First-principles data

PET-OMat-S+D3(BJ) (machine-learned potential) gives rhombohedral cesium platinum telluride (CsPt2Te3) in R-3m, #166 an elastic stiffness constant C44 of 8.92 GPa, an isotropic Poisson ratio (VRH) of 0.272, an isotropic aggregate VP of 2.317 km s⁻¹, a vt (polycrystal) of 1.296 km s⁻¹ and an elastic Debye temperature θD of 135.2 K. DFT-r2SCAN gives cubic TiNi3 intermetallic in Pm-3m, #221 (with the lattice vectors of TiPt3) an elastic stiffness constant C44 of 45.22 GPa, a maximum local spin moment of 0.000 μB, an isotropic Poisson ratio (VRH) of 0.097, an isotropic aggregate VP of 3.922 km s⁻¹, a vt (polycrystal) of 2.620 km s⁻¹ and an elastic Debye temperature θD of 344.9 K. PET-OMat-S (machine-learned potential) gives tetragonal TaCuAl2 intermetallic in I4/mmm, #139 an elastic stiffness constant C44 of 52.07 GPa and an isotropic Poisson ratio (VRH) of 0.393. PET-OMAD-S (machine-learned potential) predicts that CdZn4S5 in I-4m2 has an elastic stiffness constant C44 of 39.93 GPa, an isotropic Poisson ratio (VRH) of 0.322, an isotropic aggregate VP of 5.035 km s⁻¹, a vt (polycrystal) of 2.579 km s⁻¹ and an elastic Debye temperature θD of 315.6 K. DFT-PBE predicts that cubic titanium (Ti) in Fm-3m, #225 has an elastic stiffness constant C44 of 58.07 GPa. PET-MAD-S 1.6 (machine-learned potential) gives Sc2InN3 in P-3m1 an elastic stiffness constant C44 of 106.9 GPa. PET-OMat-S (machine-learned potential) gives tetragonal PdHgPb4 intermetallic in I422, #97 an elastic stiffness constant C44 of 7.47 GPa, an isotropic Poisson ratio (VRH) of 0.379, an isotropic aggregate VP of 2.349 km s⁻¹, a vt (polycrystal) of 1.036 km s⁻¹ and an elastic Debye temperature θD of 115.5 K. PET-MAD-S 1.6 (machine-learned potential) gives trigonal AlAsB3P3 in P3m1, #156 an elastic stiffness constant C44 of 74.55 GPa, an isotropic Poisson ratio (VRH) of 0.188, a Vickers hardness predicted by an empirical model of 14.11 GPa, an isotropic aggregate VP of 8.532 km s⁻¹, a vt (polycrystal) of 5.288 km s⁻¹ and an elastic Debye temperature θD of 718.3 K. DFT-PBEsol predicts that cubic LuPd3 intermetallic in Pm-3m, #221 has an elastic stiffness constant C44 of 89.14 GPa, an isotropic Poisson ratio (VRH) of 0.314, an isotropic aggregate VP of 4.423 km s⁻¹, a vt (polycrystal) of 2.305 km s⁻¹ and an elastic Debye temperature θD of 303.0 K. r2SCAN+rVV10 predicts that tetragonal tungsten trioxide in P4/nmm, #129 has an elastic stiffness constant C44 of 61.66 GPa, an isotropic Poisson ratio (VRH) of 0.264, an isotropic aggregate VP of 6.728 km s⁻¹, a vt (polycrystal) of 3.810 km s⁻¹ and an elastic Debye temperature θD of 525.2 K. When WO3 (phase not stated) is measured, the Debye temperature is 380 K (1 to 55 K, calorimetric, heat capacity). SevenNet-0 (machine-learned potential) predicts that rhombohedral alumina (Al2O3) in R-3, #148 has an elastic stiffness constant C44 of 87.24 GPa, an isotropic Poisson ratio (VRH) of 0.238, an isotropic aggregate VP of 9.675 km s⁻¹, a vt (polycrystal) of 5.676 km s⁻¹ and an elastic Debye temperature θD of 895.0 K. When Al2O3 (R-3c) is measured, the longitudinal speed of sound is 10700 m/s (ceramic, 293 K, 99.8% Al2O3, 0.2% MgO, 96% dense) and the transverse speed of sound is 6.39 km/s (ceramic, 99.6% dense, ultrasonic interferometry). When Al2O3 (phase not stated) is measured, the Poisson's ratio is 0.26 (typical value) and the Debye temperature is 923 K. DFT-PBEsol predicts that trigonal SeSn3Te2 in P-3m1, #164 has an elastic stiffness constant C44 of 50.72 GPa, an isotropic Poisson ratio (VRH) of 0.244, an isotropic aggregate VP of 3.733 km s⁻¹, a vt (polycrystal) of 2.172 km s⁻¹ and an elastic Debye temperature θD of 232.4 K.